compound	space group	case	functional	result
Ti2Rh5Ir	Amm2	193Ir Mössbauer spectrum	r²SCAN	Ir IS vs. Ir metal 1.13 mm/s
IrAsS4	C2/m, monoclinic	193Ir Mössbauer spectrum	r2SCAN+rVV10	Ir IS vs. Ir metal -0.40 mm/s
ScIrPtAl	F-43m, cubic	193Ir Mössbauer spectrum	r²SCAN	Ir IS vs. Ir metal 0.46 mm/s; ΔE_Q(Ir) 0.00 mm/s
ScIrPtZn	Pmmm	193Ir Mössbauer spectrum	r²SCAN	Ir IS vs. Ir metal -0.02 mm/s
Ba4IrSe	C2/m, monoclinic	193Ir Mössbauer spectrum	r2SCAN+rVV10	Ir IS vs. Ir metal 3.05 mm/s
Mg2IrPd	P4/mmm, tetragonal	193Ir Mössbauer spectrum	r²SCAN	Ir IS vs. Ir metal -0.46 mm/s
Hf3IrAl3Si2	P-62m, hexagonal	193Ir Mössbauer spectrum	r²SCAN	Ir IS vs. Ir metal 1.02 mm/s
Sr4IrIn	C2/c, monoclinic	193Ir Mössbauer spectrum	r²SCAN	Ir IS vs. Ir metal 1.65 mm/s
IrGe2	Cmce, orthorhombic	193Ir Mössbauer spectrum	r²SCAN	Ir IS vs. Ir metal 0.00 mm/s
BaCa2IrO5	Immm, orthorhombic	193Ir Mössbauer spectrum	r²SCAN	Ir IS vs. Ir metal -0.91 mm/s
Sc2CoIr	P4/mmm	193Ir Mössbauer spectrum	r²SCAN	Ir IS vs. Ir metal 1.34 mm/s
CrNi2Ir	P4/mmm, tetragonal	193Ir Mössbauer spectrum	r²SCAN	Ir IS vs. Ir metal 1.22 mm/s